## a-GaZnO (Ga:Zn = 2:1), Ga atom (with a share of the trapped electrons; neighbours O at 1.88, 1.91 and 2.04 Å; nearest metal Zn at 2.37 Å; 5.64 Å from the defect) at interstitial H (charge -1; as a hydroxyl; nearest metals Ga at 2.4 Å, Ga at 2.4 Å, Ga at 2.6 Å, Ga at 2.9 Å and Ga at 3.0 Å)
HSE06 ΔSCF on r2SCAN geometries results
remark: not checked against measurements; a learned potential made the glass; metals trap two of the electrons; includes a lasting rearrangement of the glass; without the cell's charged background, about 0.2 eV higher per unit of positive charge
Ga 2p core-level shift (CLS) from the mean Ga binding energy in the pristine film: -0.71 eV

## Br/Mo(110) at a coverage of 3.6 atoms/nm², recoil ejection of MoBr from the surface, recoil of 9.744 eV along the outward normal given to the entire MoBr group with the ligands it shares with neighbours, 10 Mo–Mo and 2 Br–Mo surface bonds, Mo 2.07 Å beneath the top atom, cell area 0.84 nm², 0 K, one trajectory
r2SCAN molecular dynamics results
outward z-displacement of MoBr at time 169.7 fs: 3.51 Å
outward z-displacement of MoBr at time 229.36 fs: 4.03 Å
outward z-displacement of MoBr at time 313.36 fs: 4.51 Å

## amorphous 10:1:1 indium-gallium-zinc oxide, In atom (neighbours O at 2.09, 2.17, 2.19, 2.21, 2.25 and 2.30 Å; nearest metal In at 3.12 Å; 2.39 Å from the defect) at interstitial H (charge +1; as a hydroxyl; nearest metals In at 2.4 Å, In at 2.6 Å, In at 2.7 Å, In at 2.8 Å and In at 3.1 Å)
LAK on r2SCAN geometries results
remark: such values missed their lab check, which had only other elements; a learned potential made the glass
nuclear quadrupole interaction constant C_Q(¹¹⁵In): 116 MHz
EFG asymmetry parameter η: 0.22

## fluorite calcium fluoride, vacancy–hydrogen defect pair (V_{F}–Hᵢ), q = 0, point group T_d
HSE06 at r2SCAN's lattice results
remark: the H fills the vacancy
interatomic distance d_H–Ca from the defect H, averaged over 4 adjacent Ca atoms: 2.354 Å

## a-InGaO (In:Ga = 1:5), O atom (bonded to 2 Ga; 3.18 Å from the defect) at an O vacancy (charge 0; the missing O was bonded to 1 In and 2 Ga; nearest metals Ga at 1.3 Å, Ga at 1.8 Å, In at 2.4 Å, Ga at 3.3 Å and Ga at 3.6 Å)
HSE06 on r2SCAN geometries results
remark: such values missed their lab check; a learned potential made the glass
electric quadrupole coupling constant C_Q of the O-17 nucleus: -5.62 MHz

## formation of W(s), CO₂(g) and 4 HF(g) from WOF₄(g) and CH₃OH(g)
CCSD(T) with measured sublimation enthalpies results
reaction enthalpy ΔH at T = 298 K: 2.04 eV

## PbZrO3 (Pbam), interstitial Au
r2SCAN results
QTAIM charge of the Au atom with the defect in the +3 charge state: 0.96 e
QTAIM charge of the Au atom with the defect in the +1 charge state: 0.22 e
QTAIM charge of the Au atom with the defect in the -1 charge state: -0.59 e

## Ni(CH₂CHCH₂)(CH₂CHCH)/Ni₂Al₃(101̄1) (Al-terminated)
rev-vdW-DF2 results
remark: this method missed its lab check
formation energy with Ni(s), CH₄(g) and H₂(g) as reference states: 3.71 eV